Sc2ZrNiCu2AlGa2 in Amm2 by GGA-PBEsol (remark: doubtful: the cell and its end members may not have kept one structure) => excess enthalpy over a mechanical mixture of Amm2 Sc$_{2}$ZrNiCu$_{2}$Al$_{3}$ and Amm2 Sc$_{2}$ZrNiCu$_{2}$Ga$_{3}$ 2.728 meV atom⁻¹